Q: What does PBE+D3(BJ) give for LuNbP2I2 (Pm) (+4.5% biaxial strain in the (100) plane, other dimensions held)?
A: The average nearest-neighbour interatomic distance is 2.648 Å, the smallest first-neighbour distance of iodine is 3.025 Å and the maximum distance from I to its first-shell neighbors is 3.168 Å.

Q: What does HSE06@PBE give for In4Ga4S3Se5 (P3m1) (+4.5% shear strain between [1-100] and [0001]) (remark: doubtful: the step to a band edge, which was taken from another method's bands, may not hold here)?
A: The theoretical VBM–CBM gap is 1.21 eV.

Task: estimate the PBEsol result for Mg2ZnO3 (Immm, no. 71).
Answer: theoretical VBM–CBM gap 2.79 eV

Task: estimate the PBE result for chalcopyrite CdSiP2.
Answer: V/N 21.7 Å^3/atom